Calculations on an ordered monolayer of the sulfonic acid C8H18O3S (R-SO3H → RSO3* + H*, R = octyl, H* on a surface anion) on pristine (0001) surface of hexagonal La2O3 (4.99 molecules/nm², 2 per cell) with rev-vdW-DF2 (remark: this kind of calculation missed its lab check; such tilts were far too large; includes a rearrangement of the surface) yield a mean tilt of the tails from the surface normal of 11.5 degrees.